Q: What does DFT (PBEsol) give for tungsten molybdenum carbide (WMo₄C₅) (space group #38) ((001) biaxial strain, ε = -1.6%)?
A: The lattice parameter a is 2.765 Å, the unit-cell parameter b is 14.24 Å, the c-axis lattice parameter is 5.060 Å, the theoretical density is 10.46 g/cm^3, the average nearest-neighbour interatomic distance is 2.159 Å and the d_min(W–first shell) is 2.158 Å.

Q: What does DFT (PBEsol) give for a sheet of MnPS3 (remark: not the ground state)?
A: The lattice parameter a is 5.942 Å, the average nearest-neighbour interatomic distance is 2.139 Å and the thickness d from the bottommost to the topmost atom is 3.189 Å.

Q: What does DFT (PBE) give for lithium hafnium phosphide (Li₅HfP₃) (space group #15) ((001) biaxial strain, ε = -2.4%)?
A: The lattice parameter a is 12.99 Å, the unit-cell parameter b is 5.876 Å, the c-axis lattice parameter is 8.536 Å, the theoretical density is 3.284 g/cm^3, the average nearest-neighbour interatomic distance is 2.504 Å and the d_min(Li–first shell) is 2.472 Å.

Task: estimate the DFT (PBEsol) result for AlBNAs (space group R3m) (-0.75% biaxial strain in the (0001) plane).
Answer: lattice parameter a 3.227 Å, c-axis lattice parameter 16.29 Å, theoretical density 4.298 g/cm^3, average nearest-neighbour interatomic distance 1.785 Å, d_min(N–first shell) 1.581 Å and longest N bond length in the first coordination shell 1.581 Å

Q: What does DFT (r2SCAN) give for InAlGa2O6 (space group Cm) (+1.2% uniaxial strain along [100])?
A: The lattice parameter a is 11.57 Å, the unit-cell parameter b is 3.051 Å, the c-axis lattice parameter is 6.337 Å, the theoretical density is 5.831 g/cm^3, the average nearest-neighbour interatomic distance is 1.886 Å and the d_min(In–first shell) is 2.015 Å.

Task: estimate the DFT (PBEsol) result for InAlO3 (space group P63/mmc) (+1% biaxial strain in the (0001) plane).
Answer: lattice parameter a 3.288 Å, c-axis lattice parameter 11.80 Å, theoretical density 5.704 g/cm^3, average nearest-neighbour interatomic distance 1.942 Å, d_min(In–first shell) 2.181 Å and longest In bond length in the first coordination shell 2.181 Å

Q: What does DFT (PBEsol) give for ZrTiSiGe (space group #6) ((001) biaxial strain, ε = -1.5%)?
A: The lattice parameter a is 5.114 Å, the unit-cell parameter b is 3.690 Å, the c-axis lattice parameter is 6.891 Å, the theoretical density is 6.125 g/cm^3, the average nearest-neighbour interatomic distance is 2.551 Å and the d_min(Zr–first shell) is 2.622 Å.

Q: What does DFT (PBE) give for Ru5Rh (space group P-3m1)?
A: The lattice parameter a is 2.723 Å, the c-axis lattice parameter is 25.80 Å, the theoretical density is 12.19 g/cm^3, the average nearest-neighbour interatomic distance is 2.648 Å, the d_min(Rh–first shell) is 2.698 Å and the longest Rh bond length in the first coordination shell is 2.723 Å.

Task: estimate the PBE+U result for Rb2Mn2O3 (space group I213).
Answer: lattice parameter a 8.760 Å

Q: What does DFT (PBE) give for bismuth iron aluminum oxide (Bi₂FeAlO₆) (space group #146) (+3% axial strain in the [0001] direction)?
A: The lattice parameter a is 5.525 Å, the c-axis lattice parameter is 14.27 Å, the theoretical density is 7.879 g/cm^3, the average nearest-neighbour interatomic distance is 1.997 Å, the d_min(Fe–first shell) is 1.948 Å and the longest Fe bond length in the first coordination shell is 2.249 Å.

Task: estimate the DFT (PBEsol) result for InGaBP₃ (space group #156).
Answer: lattice parameter a 3.724 Å, c-axis lattice parameter 9.377 Å, theoretical density 4.251 g/cm^3 and average nearest-neighbour interatomic distance 2.198 Å

Q: What does DFT (PBEsol) give for intermetallic Ir₂Pd (space group #139) ((001) biaxial strain, ε = +0.8%)?
A: The lattice parameter a is 2.742 Å, the c-axis lattice parameter is 11.46 Å, the theoretical density is 18.93 g/cm^3, the average nearest-neighbour interatomic distance is 2.675 Å, the d_min(Pd–first shell) is 2.742 Å and the longest Pd bond length in the first coordination shell is 2.762 Å.

Q: What does rev-vdW-DF2 give for Sn3GeO4 (space group Cm)?
A: The lattice parameter a is 5.024 Å, the unit-cell parameter b is 4.623 Å, the c-axis lattice parameter is 11.83 Å, the theoretical density is 5.958 g/cm^3, the average nearest-neighbour interatomic distance is 2.082 Å and the β (conventional cell) is 91.31 deg.

Task: estimate the DFT (PBEsol) result for indium gallium arsenide (In₆GaAs₇) (space group #160).
Answer: lattice parameter a 4.266 Å, c-axis lattice parameter 73.17 Å, theoretical density 5.542 g/cm^3 and average nearest-neighbour interatomic distance 2.595 Å

Q: What does DFT (PBEsol) give for Ga2AlPAs2 (space group P3m1)?
A: The lattice parameter a is 3.955 Å, the c-axis lattice parameter is 9.685 Å, the theoretical density is 4.395 g/cm^3 and the average nearest-neighbour interatomic distance is 2.406 Å.

Q: What does DFT (PBEsol) give for RuPt2NiGe4 (space group Pm) (-4.5% uniaxial strain along [010])?
A: The lattice parameter a is 5.628 Å, the unit-cell parameter b is 3.416 Å, the c-axis lattice parameter is 6.255 Å, the theoretical density is 11.61 g/cm^3, the average nearest-neighbour interatomic distance is 2.441 Å and the d_min(Ru–first shell) is 2.478 Å.